Calculated properties

normal Ga-O bond near the interface of a-Al2O3 on a-InGa3Zn2O8, 0.9 Å into the amorphous InGa3Zn2O8 from interface 2, total charge 0, reaction: Ga-O + H2O → Ga-OH + H-O by r²SCAN+rVV10 + transition-state theory with a kT/h prefactor (remark: one path at one site in one model; not checked against measurements) → decadic logarithm of the ZPVE-corrected rate constant of the reverse reaction in s⁻¹ at 125 °C 3.3, decadic logarithm of the ZPVE-corrected rate constant of the reverse reaction in s⁻¹ at 400 °C 7.5